Simulation summary

Within DFT (PBEsol), B2 MgY is found to have a C$_{44}$ of 39.89 GPa, a polycrystalline Poisson's ratio ν (Hill average) of 0.292, a longitudinal sound velocity v$_l$ (polycrystalline) of 4.480 km/s, a transverse acoustic velocity v$_T$ in polycrystalline form of 2.427 km/s and a θ$_D$ from elastic constants of 270.4 K. In the lab, it shows a C44 of 39 GPa.
W2Mo8AlNi (space group P-1) was studied in DFT (PBEsol), where its volume equals 15.0 A^3/atom.
Within N12, Sr$_2$TaNO$_3$ (space group Immm) is found to have a volume of 14.4 A^3/atom.
Within HSE06 hybrid DFT, Ru$_{12}$AlSi$_3$ (space group P4/mmm) is found to have a volume of 13.1 A^3/atom.
CH3N3O2Se (space group P-1) was studied in HSE06+BSE, where its binding energy E$_b$ of the lowest-energy direct exciton equals 3.078 eV and its energy of the first bright exciton equals 3.213 eV.
Ir3Al (space group I4/mcm) (+1% biaxial strain in the (001) plane) was studied in SG4, where its volume equals 14.0 A^3/atom.
Within MACE-MPA-0 (machine-learned potential), BaCdTiSe$_4$ (space group P2$_1$/m) (biaxially strained by -1% in the (100) plane) (remark: doubtful: it relaxed to a cell whose proportions differ from the given one's by over 8%) is found to have a volume of 31.9 A^3/atom.
Mg$_3$IrO$_6$ (space group R-3) was studied in MACE-MPA-0 (machine-learned potential), where its bulk elastic modulus equals 114 GPa.
K$_3$Ag$_2$AuAs$_2$ (space group C2/m) (biaxially strained by -2.4% in the (001) plane) was studied in GLLB-SC, where its theoretical electronic band gap equals 2.03 eV.
magnesium metasilicate post-perovskite (uniaxial strain ε = +1.2% along [100]) was studied in DFT (PBEsol) (remark: doubtful), where its hole effective mass m$_h$* harmonically averaged over directions equals 1.547 m_0.
Within MACE-MPA-0 (machine-learned potential), CrC (space group Fm-3m) (-3% biaxial strain in the (001) plane) (remark: without LO-TO splitting) is found to have a highest-frequency Γ mode without LO–TO splitting of 413 cm^-1.
Within r2SCAN meta-GGA, PdAuIn$_3$ (space group P2/m) is found to have a volume of 21.2 A^3/atom.